Calculated properties

At the SCAN level, a (001)-oriented surface of AgSbS₂ (space group P2/c) (film thickness 10.8 Å) shows an ionization energy of 5.59 eV.
According to TM, an isolated sheet of NbCoTe₂ (niobium cobalt telluride) (space group P3m1) (layer count 1) (remark: doubtful) has an ionization energy of 4.85 eV.
At the r²SCAN level, a (100)-oriented surface of Hg₂SnSiAs₄ (space group I-4) (film thickness 9.0 Å) shows an ionization energy of 5.11 eV.
At the r²SCAN+D4 level, a (001)-oriented surface of SrAuP (strontium gold phosphide) (space group P2₁3) (film thickness 9.8 Å) shows an ionization energy of 3.77 eV.
At the HSE12s level, a (11-20)-oriented surface of ZnAlAsSe (space group R3m) (film thickness 4.0 Å) shows an ionization energy of 6.36 eV.
According to GGA-PBEsol, a (100) thin film of KNa₂VO₄ (potassium sodium vanadium oxide) (thickness ≈ 14 Å, indices referred to the ordered cell, Se substituted for the outermost O) has an ionization energy of 6.10 eV.
At the DFT-LDA level, the (001) surface of NaHF2 (space group Pnnm) (6.9 Å film) shows an ionization energy of 8.44 eV.
At the DFT-LDA level, an isolated sheet of GaCl (gallium chloride) (space group C2/m) (4-layer) shows an ionization energy of 4.85 eV.
According to mBEEF, a (100)-oriented surface of Cd₂HgSe₂Te (space group Imm2) (film thickness 11.0 Å) has an ionization energy of 5.56 eV.
According to r²SCAN+SOC, a (110)-oriented surface of CdSn₄Te₅ (cadmium tin telluride) (space group I4) (film thickness 7.0 Å) has an ionization energy of 4.43 eV.
At the DFT-LDA level, a (010)-oriented surface of TeO₂ (space group Ima2) (film thickness 13.1 Å) shows an ionization energy of 7.16 eV.
At the r²SCAN level, a (100)-oriented surface of MgGa₂SiN₄ (space group I-42m) (film thickness 6.8 Å) shows an ionization energy of 6.01 eV.
According to r²SCAN+D3(BJ), a (001)-oriented surface of CaSe₂O₅ (space group C2/c) (film thickness 8.0 Å) has an ionization energy of 6.61 eV.
According to HSE12, a (110)-oriented surface of SnPo (space group F-43m) (film thickness 10.2 Å) (remark: doubtful: this k-mesh is coarse for a metal) has an ionization energy of 5.15 eV.
According to r²SCAN+rVV10, an isolated sheet of ZrSnS₄ (zirconium tin sulfide) (space group C2/m) (layer count 1) has an ionization energy of 6.97 eV.
At the r²SCAN level, indium incorporated on the niobium sublattice (In(Nb)) in a sheet of NbOBr₂ (sublattice concentration 1/8) shows an ionization energy of 5.84 eV.
At the r²SCAN+D3(BJ)-ATM level, a (100)-oriented surface of K₂CaBr₄ (potassium calcium bromide) (space group C2/m) (film thickness 18.3 Å) shows an ionization energy of 6.30 eV.
At the HSE12s+SOC level, a (11-20)-oriented surface of PbSnO₃ (lead tin oxide) (space group R-3) (film thickness 10.9 Å) shows an ionization energy of 7.06 eV.
At the GGA-PBEsol level, a (110)-oriented surface of Ca₃SnSe₄ (calcium tin selenide) (space group P4/mmm) (film thickness 11.8 Å) shows an ionization energy of 4.10 eV.
At the r²SCAN+rVV10 level, the (10-10) surface of Rb2LiCrI6 (space group P-3m1) (6.8 Å film) shows an ionization energy of 5.56 eV.
According to PBEsol+U, a (001)-oriented surface of Na₂TiO₃ (sodium titanium oxide) (space group C2/c) (film thickness 5.0 Å) has an ionization energy of 4.45 eV.
At the HISS level, a sheet of ScPS4 (space group P-1) (1 layer) shows an ionization energy of 7.63 eV.
At the GGA-PBEsol level, the (001) surface of NbO2 (space group P21/c) (5.1 Å film) shows an ionization energy of 4.88 eV.
According to HSE, an isolated sheet of WO₂Cl₂ (space group Cc) (2-layer) has an ionization energy of 8.97 eV.
According to GGA-PBEsol, a (010)-oriented surface of BeZnTe₂ (beryllium zinc telluride) (space group Pmc2₁) (film thickness 7.1 Å) has an ionization energy of 5.20 eV.
At the r²SCAN+D3(BJ)-ATM level, a (100)-oriented surface of ZrSnO₄ (zirconium tin oxide) (space group I-4m2) (film thickness 7.9 Å) shows an ionization energy of 7.20 eV.
At the GGA-PBEsol level, a (110)-oriented surface of intermetallic CsNa₂Bi (space group Fm-3m) (film thickness 11.5 Å) shows an ionization energy of 2.49 eV.
According to HSE12s, a (001)-oriented surface of Li₂O (lithium oxide) (space group Pnma) (film thickness 14.6 Å) has an ionization energy of 4.95 eV.
At the SG4 level, an isolated sheet of Pb₂GeBr₆ (space group P-31m) (2-layer) shows an ionization energy of 6.36 eV.
According to DFT-LDA, a (100)-oriented surface of SrCu₂SiS₄ (space group I-42m) (film thickness 15.3 Å) has an ionization energy of 4.87 eV.
At the SCAN+rVV10 level, a (110)-oriented surface of CdSn₄Se₅ (cadmium tin selenide) (space group I4/mmm) (film thickness 11.8 Å) shows an ionization energy of 4.27 eV.
At the r²SCAN+D3(BJ)-ATM level, a (010)-oriented surface of Sc₂BiSbO₈ (space group Cmmm) (film thickness 3.5 Å) shows an ionization energy of 6.77 eV.